DFT results

Task: estimate the r2SCAN result for a (001) slab of AuSn$_3$Sb [No. 14] (5.9 Å thin film).
Answer: work function 4.2 eV

Q: What does r2SCAN give for a (010) slab of ScTiIr [No. 62] (8.6 Å thin film)?
A: The work function is 3.9 eV.

Task: estimate the PBEsol result for a (110) slab of ZrTi$_2$V$_2$N$_5$ [No. 139] (4.2 Å thin film).
Answer: work function 3.0 eV

Task: estimate the HISS result for a (001) slab of Pd$_3$Au$_8$ [No. 12] (9.9 Å thin film).
Answer: work function 5.1 eV